DFT results

BiPd(11-20) (P6_3/mmc, hexagonal) (slab thickness = 8.5 Å) was studied in PET-MAD-S 1.6 (machine-learned potential), where its surface energy per unit area equals 0.8 J m-2.

Within PET-OMAD-S (machine-learned potential), TaNb4N5 (P-6m2) is found to have a K0 of 300 GPa.

Within PBEsol, a neutral Sn interstitial in K5SnAs3 (P2_1/c, monoclinic) (supercell of 36 atoms) is found to have a calculated max. energy gap near EF of 0.337 eV and a calculated HOMO-LUMO gap of 0.337 eV.

Within SCAN, Sc(111) (Fm-3m, cubic) (slab thickness = 8.1 Å) (remark: doubtful: it includes the strain energy of another functional's geometry) is found to have a surface energy per unit area of 1.3 J m-2.